First-principles data

## Al (Fm-3m), F-N pair (F off-centre on a vacant Al site and interstitial N), 108-site supercell
DFT (r2SCAN) results
remark: not checked against measurements; may include binding to the vacancy beside F; the interaction reaches far, so further shells and periodic images may matter; only an order of magnitude, with no vibrational entropy
log₁₀ K_pair at 100 °C (dilute-limit equilibrium ratio of pair concentration to the product of isolated-solute concentrations, all per host atom): 5.7
log₁₀ K_pair at 400 °C (dilute-limit equilibrium ratio of pair concentration to the product of isolated-solute concentrations, all per host atom): 3.5

## cubic Cu (Fm-3m, #225), substitutional Al-Ru pair (both on Cu sites), supercell with 108 lattice sites
RPBE on rescaled r²SCAN geometries results
remark: not checked against measurements; only an order of magnitude, with no vibrational entropy
log₁₀ K_pair at 100 °C (dilute-limit equilibrium ratio of pair concentration to the product of isolated-solute concentrations, all per host atom): 5.0
log₁₀ K_pair at 400 °C (dilute-limit equilibrium ratio of pair concentration to the product of isolated-solute concentrations, all per host atom): 3.3